Calculations on CH2CC* → CHCC* + H* on the Sc/Si-terminated ScSi(010) surface (lattice constants c < a < b) with harmonic transition-state theory on r2SCAN+rVV10//rev-vdW-DF2 (remark: the same calculation in rev-vdW-DF2 missed its lab check on barriers) yield a log10 k_fwd (s⁻¹) at 200 °C of 1.0, a log10 k_fwd (s⁻¹) at 300 °C of 3.2 and a log10 k_fwd (s⁻¹) at 400 °C of 4.8. With rev-vdW-DF2//r2SCAN+rVV10, we obtain for the removal of one surface atom as H2O(g) on initially bare amorphous HfO2, after adsorbing 2.5 HCl per nm² (1.20 nm² cell) (remark: not checked against measurements; a rebuilt layer, which a real surface needn't reach; an upper bound; one patch of a glass that a learned potential made) a minimum removal energy over the sites sampled, any ligands coming from the surface of 1.29 eV. Calculations on the extrinsic stacking fault on (0001) in InN (space group P63mc) with PBEsol on r2SCAN geometries yield an electron potential-energy step across the fault, towards the cation face of -0.246 eV. With r2SCAN meta-GGA, we obtain for N on O's site in amorphous In-Ga-Zn oxide (In:Ga:Zn = 10:1:1) (at an O site originally bonded to Zn at 1.97 Å, In at 2.13 Å, Ga at 2.15 Å, In at 2.21 Å, Fermi level at the conduction band minimum, against ½N2 and ½O2) (remark: a learned potential made the glass; not checked against measurements, and a related check on crystals missed; one site in one model) an E^f (q = +1) of 4.86 eV and an E^f (q = -1) of 4.69 eV. Calculations on the gas-phase reaction Ru(chd)(CO)2 + Si(OH)(CH3)(OSiH3)2 → RuH(OSi(CH3)(OSiH3)2)(chd)(CO)2 (second reactant: a molecular model of a silanol beside a methyl; surface modeled: a low-k organosilicate; chd: 1,3-cyclohexadiene) with PBE0-D3(BJ)//ωB97X-D3(BJ) (remark: not checked against measurements; part of the path wasn't followed, so the barrier may be higher) yield a ΔH‡(298 K) relative to separated reactants on the singlet surface of 66.5 kJ mol⁻¹. With a mean-field microkinetic model on rev-vdW-DF2 (worse than guessing on published processes), we obtain for thermal ALD of Ru on Ru(0001) from Ru(cymene)(chd), then O2, then H2 (doses: 10 Pa for 2 s then 100 Pa for 10 s then 100 Pa for 10 s, with 5 s purges, chd: 1,3-cyclohexadiene, cymene: p-cymene) (remark: this model missed its lab check; the model has no sink for the precursor's carbon, so any that stays limits growth; no sign that the precursor is stable; rests on which adsorbates are assumed to crowd each other; the precursor may go on decomposing, so the real window may end far lower; the film may be impure) a maximum deposition temperature within the ALD window, scanned from 50 to 400 °C of 400 °C. With HSE06 hybrid DFT, we obtain for W_i in alpha-GaN (most stable configuration of each charge state) (remark: not checked against measurements) a lowest diagonal component of the elastic dipole tensor in its principal axes, for charge state +2 and a Fermi level at the valence band edge (positive if it swells the crystal) of 21.1 eV, an intermediate principal value of the force dipole tensor (elastic dipole, positive for dilation of the crystal) in the +2 charge state, EF at the valence band top of 26.1 eV and a most positive principal value of the elastic dipole tensor for charge state +2, Fermi level pinned at the VBM (positive for an expansive defect) of 38.3 eV. With LC-ωPBE-D3(BJ)/SMD//B3LYP-D4, we obtain for acid hydrolysis of the Si–C bond in the low-k organosilicate cluster model SiF3-CH3 by aqueous H3O⁺ (1 M etchant, 2 more waters treated explicitly, associative channel) (remark: this method missed its lab check; the change with temperature is unreliable; probably too high, as the hydronium must stay beside the bond) a common logarithm of the transition-state theory (TST) rate per bond per second in 1 molar etchant at 80 °C of -15.5 and a common logarithm of the transition-state theory (TST) rate per bond per second in 1 molar etchant at 160 °C of -11.9.